DFT results

Au2 Rb2 Se4 Th1 [C2/m], using the Rb2ThAu2Te4 cell parameters by DFT (r2SCAN) => low-frequency dielectric constant 15.6